First-principles data

Crystal  Space group  Theory  Result
AmPt  Cmcm  r2SCAN  μ_0M_s 1.67 T; DOS spin polarization at E_F 81 %
Li2TlCrBr6  R3  r2SCAN+U+rVV10  μ_0M_s 0.13 T
K2V3O8 fresnoite  -  r2SCAN+U  μ_0M_s 0.056 T
Ce2NpO6  P-3m1  r2SCAN+U  μ_0M_s 0.29 T
GdNiP  P63/mmc  r2SCAN  μ_0M_s 1.64 T; DOS spin polarization at E_F 39 %
Rb2NaCeF8  I-4m2  r2SCAN  μ_0M_s 0.055 T
GaV4Te4Se4  F-43m  r2SCAN  μ_0M_s 0.19 T
Rb3AlF7  P4/mbm  r2SCAN  μ_0M_s 0.063 T; DOS spin polarization at E_F -100 %
Ra2PuO2(PO4)2  C2/m  r2SCAN  μ_0M_s 0.094 T
Tl2Mn2VTe6  C2/m  r2SCAN+rVV10  μ_0M_s 0.33 T; DOS spin polarization at E_F 82 %
YAm2O6  Immm  r2SCAN  μ_0M_s 0.92 T; DOS spin polarization at E_F 100 %
TaNb2Te4S2  P3m1  r2SCAN+rVV10  μ_0M_s 0.033 T; DOS spin polarization at E_F -38 %
Sr2CoRhIn4  Amm2  r2SCAN  μ_0M_s 0.077 T; DOS spin polarization at E_F -8 %
GdOs2Si2  I4/mmm  r2SCAN  μ_0M_s 1.00 T; DOS spin polarization at E_F -14 %
Rb3LiSc2Cl9  P-3m1  r2SCAN+rVV10  μ_0M_s 0.030 T; DOS spin polarization at E_F 100 %
europium(III) fluoride (EuF3)  P-3m1  r2SCAN  μ_0M_s 1.13 T
litidionite (KNaCuSi4O10)  -  r2SCAN  μ_0M_s 0.051 T
Fe4Co3  R-3m  r2SCAN  μ_0M_s 2.43 T; DOS spin polarization at E_F -42 %
CsAgPuCl6  P-31c  r2SCAN+U  μ_0M_s 0.14 T
Sr2CeIrO6  P21/c  r2SCAN  μ_0M_s 0.083 T; DOS spin polarization at E_F -100 %
Hf2Fe5GeB2  P4/mbm  r2SCAN  μ_0M_s 0.25 T; DOS spin polarization at E_F -43 %
Hf2Co12Si7  P-6  r2SCAN  μ_0M_s 0.25 T; DOS spin polarization at E_F 40 %
Nb5Mn4Fe  P4/mmm  r2SCAN  μ_0M_s 0.085 T; DOS spin polarization at E_F 41 %
Ta(PO4)2  Pnma  r2SCAN  μ_0M_s 0.077 T